Simulation summary

Formula  System  Method  Remark  Result
CH3OH(ads) → CH2OH(ads) + H(ads) on Ru(0001) at a F precoverage of 11.8 nm⁻²  cell cross-section 1.02 nm^2  harmonic transition-state theory on rev-vdW-DF2  this method missed its lab check on clean surfaces' barriers; the barrier may be too high, as the path starts above the reactants' lowest state; any barrier to entering the layer is left out  log10 of the unblocked reaction probability per gas-surface encounter at 300 °C (no blocking by the layer) -4.4
m-hafnium oxide  As dopant on a Hf site (AsHf), q = +1, w/o free-carrier scattering, directional avg.  r²SCAN + T-matrix and Boltzmann transport  this method missed its lab check on dopants that give free carriers; the defect's scattering is probably a little low; the host's anharmonic force constants fit less well than usual  lattice thermal conductivity at 300 K for a defect concentration of 1 × 10¹⁷ cm⁻³ 13.0 W/mK; lattice thermal conductivity (LTC) with 1 × 10^18 defects/cm^3 at T = 300 K 13.0 W/mK; phonon contribution to the thermal conductivity at 300 K with 1 × 10¹⁹ defects per cm³ 12.8 W/mK; lattice heat conductivity for 1 × 10²⁰ defects per cubic centimetre at 300 K 11.1 W/mK; phonon heat conductivity for 1 × 10²¹ defects per cubic centimeter at 300 K 6.45 W/mK